First-principles data

Within PBEsol, GaMgTlI2Br4 (C2) (lattice parameters set to TlMgInI2Br4 values) is found to have a lowest optical phonon at the zone centre (negative if imaginary) of 24.63 cm⁻¹, a mean electronic relative permittivity of 4.462 and a long-wavelength refractive index (mean over directions) of 2.112. Within PBEsol, AlAgBa (P4/nmm) is found to have a lowest optical phonon at the zone centre (negative if imaginary) of 33.86 cm⁻¹, a resistivity from phonons at 300 K (in the basal plane) of 71.07 μΩ cm, a resistivity from phonons at 300 K (along c) of 307.0 μΩ cm, an electron-phonon coupling constant λ of 1.115 and an electrons' mean free path at 300 K of 1.858 nm. Within r2SCAN, indium antimonate (F-43m) is found to have a lowest optical phonon at the zone centre (negative if imaginary) of -110.2 cm⁻¹. Within r2SCAN, CaAg2GeCl6 (R3) is found to have a lowest optical phonon at the zone centre (negative if imaginary) of 32.67 cm⁻¹, a mean electronic relative permittivity of 3.793, a long-wavelength refractive index (mean over directions) of 1.948 and a birefringence (extraordinary less ordinary index) of -0.029.